Simulation summary

We ran WC on a neutral Vac(Hf) center (site 2 of 2) in Hf2GaC in R3m (simulation box of 28 atoms) and found that its density of states within about 0.4 eV of the Fermi energy is 0.448 states/eV per atom. We ran DFT (r2SCAN) on ZrNbB2 in C2 and found that its density of states within about 0.4 eV of the Fermi energy is 0.375 states/eV per atom. We ran hybrid DFT (HSE06) on a Ge(Pt) center in moncheite (PtTe2) (sublattice concentration 1/9) and found that its density of states within about 0.4 eV of the Fermi energy is 0.244 states/eV per atom. We ran DFT (r2SCAN) on Pt9ZnIn2 in P4/mmm and found that its density of states within about 0.4 eV of the Fermi energy is 0.689 states/eV per atom. When a neutral Te(Sb) center in AuSbTe2 in Cmmm (simulation box of 32 atoms) is calculated with HSEsol, the density of states within about 0.4 eV of the Fermi energy is 0.409 states/eV per atom. When a neutral Va(W) center (16-fold site) in V9W4 in R-3m (simulation box of 52 atoms) is calculated with DFT (r2SCAN), the density of states within about 0.4 eV of the Fermi energy is 0.899 states/eV per atom. When a Cu(Rh) center in L12 TiRh3 (sublattice concentration 1/24) is calculated with DFT (PBEsol), the density of states within about 0.4 eV of the Fermi energy is 0.865 states/eV per atom. We ran DFT (PBEsol) on MnSb2(111) surface in Pa-3 (slab thickness = 7.5 Å) and found that its density of states within about 0.4 eV of the Fermi energy is 0.646 states/eV per atom, its spin polarization near the Fermi level is -8.76 % and its max. atomic spin moment ms is 3.402 μB.